Computed values

r2SCAN+rVV10 gives WTeSe (#164) a shear modulus of 23 GPa and a Young's modulus of 58 GPa.
DFT (r2SCAN) predicts that Ca3PdSi3 (#12) has a bulk modulus of 68 GPa.